compound	space group	case	functional	result
SnAg2MgS4	P-42m	-3% biaxial strain in the (001) plane, other dimensions held	rVV10	E_strain 16.61 meV per atom; half-trace of the in-plane stress tensor (compression negative) -3.859 GPa
Mg4SeTe3	I-42m	-0.8% biaxial strain in the (001) plane	PET-OMat-S+D3(BJ) (machine-learned potential)	E_strain 0.417 meV per atom; half-trace of the in-plane stress tensor (compression negative) -0.275 GPa
ZnMg3O4	Pm-3m	-4.5% uniaxial strain along [111]	WC	E_strain 18.60 meV per atom; uniaxial stress σ (positive in tension) -13.38 GPa
Ca3SeC3	P-6m2	+2% biaxial strain in the (0001) plane, other dimensions held	PET-MAD-S 1.6+D3(BJ) (machine-learned potential)	E_strain 7.764 meV per atom; half-trace of the in-plane stress tensor (compression negative) 3.229 GPa